ωB97M-V//r2SCAN+rVV10 gives the etch step (*O)2Si(OH)2 + HF(g) + NH3(g) → (*O)SiF(OH)2 + *OH + NH3(g) (HF breaking the Si-O back bond, with NH3 as the proton's relay) on α-quartz SiO2(0001) with 9.7 geminal OH groups per nm² (1.44 nm² cell) (remark: not checked against measurements; a better way to the gas may need less) a desorption energy of the gaseous product of 0.59 eV.